Calculated properties

## beta-Ga2O3 [C2/m], As on O's site, on the O site with 4 Ga neighbours at a mean 2.01 Å, net spin 0 μB at charge +3 and 1 μB at charge +2, in a metastable form at charge +2
HISS + one-dimensional multiphonon theory with HSE06 coupling results
remark: it has rearranged away from the named sites; one charge is never the lowest (negative U); the carrier changes its orbital on the way; from an extrapolated curve; other routes probably dominate; such values missed their lab check badly, and real capture can be far faster
direct nonradiative multiphonon electron capture cross section at T = 300 K, initial charge state +3: 1.1e-15 cm²

## a single Al adatom on TiN(111), with a full layer of O in the places of the next N
RPBE results
remark: the same calculation in r2SCAN+rVV10 missed its lab check on barriers; an idealized termination
minimum activation energy for surface diffusion by hopping: 0.412 eV

## isolated slab with 8 metal-atom layers built from bulk ferroelectric Pca21 ZrO2 in the (010) orientation, polar axis along c, in-plane lattice parameters relaxed, areas refer to the as-cut cell, clean surfaces
r²SCAN+rVV10 results
remark: not checked against measurements
polar displacement at the film center normalized to the bulk value (along the bulk polar direction): 105 %
magnitude of the in-plane cation–anion polar displacement at the film center: 0.304 Å
magnitude of the out-of-plane cation–anion polar displacement at the film center: 0.000 Å

## normal-density amorphous SiO2 generated by bond switching, one CO2 molecule, bottleneck of one cell, ring = 8 Si + 8 O, d(bottleneck center–nearest atom) = 2.11 Å in the unperturbed host, guest–host d_min = 2.44 Å for C···O
transition-state theory on r²SCAN+rVV10 results
remark: not checked against measurements; the glass is a bond-switching model; uncertain by an order of magnitude or more; a real film may be far more permeable
log10 of that cell's dilute-gas permeability in mol/(m s Pa) at 200 °C: -24.0
log10 of that cell's dilute-gas permeability in mol/(m s Pa) at 400 °C: -21.5
log10 of that cell's dilute-gas permeability in mol/(m s Pa) at 900 °C: -18.8

## Cu native-oxide surrogate, Cu2O(100) with 5.6 bridging OH per square nanometer, reaction O-H* + HfCl4 → O-HfCl3* + HCl at a full inhibitor layer of butylphosphonic acid (bound by BuPO3H2 + OH* → PC4H10O3* + H2O; 5.6 per nm²), less one molecule per cell,, A = 1.43 nm² per cell
optB88-vdW//r²SCAN+rVV10 results
remark: not checked against measurements; from a constrained structure, not a true saddle; the reference layer relaxed to a lower form; the true top may be higher
apparent activation energy relative to the separated reactants: 0.91 eV
reaction barrier from the adsorbed state: 1.60 eV
ETS(inhibited) − ETS(uninhibited), each at its best site: 1.59 eV

## layered hexagonal AlN co-doped with 33.3 cat% Mg and 16.7 cat% V, held flat, fully relaxed, single Al24Mg16V8N48 SQS
HSE06 on r²SCAN+rVV10 geometries results
remark: not checked against measurements
VBM position with the wurtzite VBM as zero, anion-aligned: -0.14 eV
conduction-band offset relative to the wurtzite phase, aligned at the anions: -0.23 eV

## AlMe2Cl adsorbed on bare W(110), coverage 0.88 per nm², reacted: split into AlC2H6 (on W) and Cl (on W), 1 Al-Cl bond opened
r²SCAN+rVV10 results
remark: this method missed its lab check; counts from the monomer, though the vapour can be largely dimers; other products may be lower
adsorption energy of the reacted state relative to the gas-phase molecule (negative if exothermic): -2.80 eV

## Ru(0001) (clean surface), inhibitor layer of benzaldehyde (bound by benzaldehyde → C7H5O* + ½ H2), A = 1.57 nm², θ = 0.6 molecules nm⁻²
r²SCAN+rVV10 results
work function Φ: 4.65 eV

## underdense amorphous InGaZnO4 of density 5.24 g/cm³, Ga atom (bonded to 4 O at 1.82 to 1.88 Å) (the higher in coupling of 2 such), pristine, quenched model 7
DFT (r2SCAN) results
remark: such values missed their lab check; a learned potential made the glass
⁷¹Ga quadrupolar coupling constant C_Q: 16.2 MHz
quadrupole asymmetry parameter η: 0.66

## alpha-Al2O3, Fe atom occupying an Al lattice site, charge +2, spin 3/2, about C3 symmetry, nucleus: Al with 6 O at 1.85 to 1.95 Å, 3.3 Å from the atom with the most spin, mean of 3 alike
DD-PBE0 on HSE06 geometries results
remark: the isotropic part lacks core polarization
a_iso(²⁷Al): 1.11 MHz
b(²⁷Al) = (A∥ − A_iso)/2: 0.70 MHz

## ferroelectric orthorhombic HfO2, oxygen divacancy, charge-state-specific ground-state geometry
hybrid DFT (HSE06) results
remark: not checked against measurements
formation energy relative to the unstrained crystal at -1.5% hydrostatic volume strain, charge -4, Fermi energy at the valence band edge: 111 meV
formation energy relative to the unstrained crystal at +1.5% hydrostatic volume strain, charge -4, Fermi energy at the valence band edge: -105 meV
strain-induced shift in formation energy under -2% in-plane biaxial strain on (001), q = -4, EF = E_VBM: -180 meV
strain-induced shift in formation energy under +2% in-plane biaxial strain on (001), q = -4, EF = E_VBM: -76 meV
ΔEf (q = -4, EF = E_VBM) at -1% strain under uniaxial stress along [100]: -132 meV
ΔEf (q = -4, EF = E_VBM) at +1% strain under uniaxial stress along [100]: 109 meV

## Ta75Si25 (amorphous), non-spin-polarized DFT
DFT (r2SCAN) results
remark: not checked against measurements; a learned potential made the glass; rough, from one cell
bulk modulus: 210 GPa

## ZB GaN containing 50% lutetium (cation basis), fully relaxed, single Ga24Lu24N48 SQS
r²SCAN+rVV10 results
remark: not checked against measurements
energy referenced to the wurtzite polymorph: 108.6 meV per formula unit

## a single Cu adatom on Cu(100) with Ir in a quarter of its top layer
RPBE results
remark: not checked against measurements; the adatom is partly embedded, or the surface buckles under it; probably depends on the cell's size; the added element's arrangement is assumed
activation barrier for atomic exchange between the adatom and the surface layer: 0.559 eV

## gallium arsenide GaAs [F-43m], As vacancy at the Ga-core 90° Shockley partial, Burgers vector 1/6⟨112⟩, line along ⟨110⟩, glide plane (111), core structure: glide set, with the double-period reconstruction, one defect per 16.0 Å of line
DFT (r2SCAN) results
remark: not checked against measurements; includes the potential of a charged line, which depends on the cell
charge transition level ε(+1/0) at the dislocation core, relative to the bulk VBM: 0.73 eV
charge transition level ε(0/-1) at the dislocation core, relative to the bulk VBM: 0.77 eV

## RhCl3 on Si-terminated RhSi(011) (MnP prototype, axes b < a < c)
rev-vdW-DF2 results
remark: this method missed its lab check; some starts fell apart, so it may be short-lived
adsorption energy, with more negative values meaning stronger binding: -4.79 eV
E_form (ref. Rh(s), HCl(g), H2(g)): -2.14 eV

## adatom on Ag(111), reaction AgI(PMe3)* → AgI(PMe3)(g) at the added Ag atom (originally bonded to 3 Ag), surface area of 1.80 nm² per cell
RPBE//r²SCAN+rVV10 results
remark: not checked against measurements
etch product desorption energy: 0.41 eV

## an isolated pair of neutral Kr and Te atoms, lowest electronic state found, relative to the separate atoms
scalar-relativistic PBE0 results
remark: not checked against measurements
interatomic potential energy U(r) at r = 3.5 Å: 0.044 eV
interatomic potential energy U(r) at r = 3.75 Å: 0.010 eV

## a-In–Ga–Zn–O with cation ratio In:Ga:Zn = 5:1:6, O atom (bonded to 1 In and 3 Zn; 2.91 Å from the defect) at an O vacancy holding one H (charge -1; as H on metal; the missing O was bonded to 1 In and 3 Zn; nearest metals Zn at 1.6 Å, Zn at 1.8 Å, In at 2.0 Å, Zn at 2.2 Å and Zn at 3.1 Å)
DFT (r2SCAN) results
remark: such values missed their lab check; a learned potential made the glass; it may ionize in a larger cell; metals trap two of the electrons, and in HSE06 such forms are almost never as stable as charge +1
¹⁷O NMR quadrupolar coupling parameter C_Q: 2.65 MHz
quadrupole asymmetry parameter η: 0.57

## wurtzite AlN co-doped with Ca (16.7% of cation sites) and Zr (16.7% of cation sites), zero stress, single Al32Ca8Zr8N48 SQS, homogeneous polarization switching via the nonpolar h-BN-like phase
r²SCAN+rVV10 results
saddle-point volume per cation site: 23.22 Å3
c/a ratio at the transition state: 1.279
calculated bandgap (at the transition state): 1.02 eV

## sodium–vanadium neutral-atom pair in isolation, unrestricted formalism, lowest electronic state obtained
scalar-relativistic r²SCAN results
number of unpaired electrons (nα − nβ) at r = 1 Å: 4
number of unpaired electrons (nα − nβ) at r = 1.1 Å: 4
number of unpaired electrons (nα − nβ) at r = 1.2 Å: 4
number of unpaired electrons (nα − nβ) at r = 1.3 Å: 4
number of unpaired electrons (nα − nβ) at r = 1.4 Å: 4
number of unpaired electrons (nα − nβ) at r = 1.5 Å: 4

## the 180° domain wall on (11-20) in wurtzite Al0.833B0.167N, the armchair inversion boundary, one random arrangement of 240 sites
HSE06 on r²SCAN+rVV10 geometries results
remark: not checked against measurements
domain wall energy: 314 mJ/m²
average domain wall migration barrier per unit area for a one-step advance of a flat wall: 295 mJ/m²

## S in place of one Al atom 4.7 Å below the Al-terminated θ-CuAl2(001) surface, S relaxes off the site
BEEF-vdW on rescaled rev-vdW-DF2 geometries results
remark: the same calculation in rev-vdW-DF2 missed its lab check on pure metals
energy to replace one aluminum atom with sulfur, using gaseous H2S minus H2 as the source and solid aluminum as the sink: 0.68 eV

## CH3F adsorbed on the Al/Rh-terminated RhAl(110) surface
rev-vdW-DF2 results
remark: this method missed its lab check
adsorption energy, with more negative values meaning stronger binding: -0.25 eV
formation energy (gas-phase references: CH4, HF, H2): 0.86 eV